Calculated properties

At the PBEsol level, rhombohedral Rb3SbTe3 in R3m shows a density of 4.376 g cm⁻³, a mean nearest-neighbour distance of 3.136 angstrom, a lattice parameter a of 11.63 angstrom, a lattice parameter c of 7.392 angstrom and an average nearest-neighbor distance at the 7-coordinate Rb site of 3.754 angstrom.
At the WC level, cubic CaMgZnAl in F-43m (external pressure of 1.5 GPa) shows an electronic DOS in a window of about ±0.2 eV centered on the Fermi energy of 0.294 states/eV per atom and an average Fermi velocity of 9.423 10⁵ m/s.
According to HSE06, Sr2SnPbSi in Pm (-1.2% biaxial strain in the (010) plane) has a lowest zone-center optical phonon frequency (negative if imaginary) of 50.69 1/cm.
According to HSE06, hexagonal NiPd5 in P-62m has a calculated band gap Eg of 0.00 eV.
According to r2SCAN, monoclinic YScGe2O7 in C2 (-1.6% biaxial strain parallel to (001)) has a strain energy of 4.241 meV/atom and a direction-averaged in-plane stress σip (positive for tension) of -3.276 GPa.
At the PBEsol level, rhombohedral BaCa2Zn3O3S3 in R3 shows a harmonic mean of the directional hole effective masses of 0.463 m_e, a polycrystalline shear modulus in the Voigt-Reuss-Hill approximation of 32.96 GPa, a VRH Young's modulus of 85.65 GPa, a highest Gamma-point phonon wavenumber of the calculated cell of 527.3 1/cm, a formation energy referenced to the P3m1 phases of BaZnOS and CaZnOS of -6.618 meV/atom and a Voigt-Reuss-Hill Poisson ratio ν_VRH of 0.299.
According to r²SCAN+rVV10, hexagonal PbSTe in P63mc (in the SnSTe lattice) has a calculated band gap Eg of 0.00 eV.
At the PBEsol level, Sc9HfZr2 in Immm shows a B0 of 66 GPa.